With DFT-r2SCAN, we obtain for NiP4 in C2/m, no. 12 a reflectivity for light of wavelength 450 nm of 39 %, a reflectivity for light of wavelength 550 nm of 44 %, a reflectivity for light of wavelength 633 nm of 47 % and a reflectivity for light of wavelength 650 nm of 47 %. Calculations on Ca3Ru4Ge4 in I-43m with DFT-r2SCAN yield a reflectivity for light of wavelength 450 nm of 36 %, a reflectivity for light of wavelength 550 nm of 45 %, a reflectivity for light of wavelength 633 nm of 43 % and a reflectivity for light of wavelength 650 nm of 43 %. With DFT-r2SCAN, we obtain for PdAg4 in C2/m, no. 12 a reflectivity for light of wavelength 450 nm of 58 %, a reflectivity for light of wavelength 550 nm of 57 %, a reflectivity for light of wavelength 633 nm of 65 % and a reflectivity for light of wavelength 650 nm of 67 %. Calculations on Sc4P3Se in Cmmm with DFT-r2SCAN yield a reflectivity for light of wavelength 450 nm of 38 %, a reflectivity for light of wavelength 550 nm of 36 %, a reflectivity for light of wavelength 633 nm of 34 % and a reflectivity for light of wavelength 650 nm of 34 %. With DFT-r2SCAN, we obtain for Hf2CuGa3 in R-3m, no. 166 a reflectivity for light of wavelength 450 nm of 47 %, a reflectivity for light of wavelength 550 nm of 49 %, a reflectivity for light of wavelength 633 nm of 50 % and a reflectivity for light of wavelength 650 nm of 51 %. With DFT-r2SCAN, we obtain for LaScAl in P4/nmm, no. 129 a reflectivity for light of wavelength 450 nm of 53 %, a reflectivity for light of wavelength 550 nm of 57 %, a reflectivity for light of wavelength 633 nm of 58 % and a reflectivity for light of wavelength 650 nm of 58 %. Calculations on Y2FeSi in Amm2 with DFT-r2SCAN yield a reflectivity for light of wavelength 450 nm of 47 %, a reflectivity for light of wavelength 550 nm of 50 %, a reflectivity for light of wavelength 633 nm of 47 % and a reflectivity for light of wavelength 650 nm of 47 %. With DFT-r2SCAN, we obtain for MgPdAg in P6_3/mmc, no. 194 a reflectivity for light of wavelength 450 nm of 50 %, a reflectivity for light of wavelength 550 nm of 58 %, a reflectivity for light of wavelength 633 nm of 83 % and a reflectivity for light of wavelength 650 nm of 86 %.